DFT results

r2SCAN+rVV10 gives the removal of one surface atom as SiCl2(g) on initially clean Si(100)-p(2×2) with buckled dimers after adsorption of 6.8 HCl molecules per nm² (1.18 nm² surface cell) (remark: not checked against measurements; a rebuilt layer, which a real surface needn't reach; an upper bound) a lowest removal energy found among the sites, with any ligands supplied by the surface of 1.94 eV.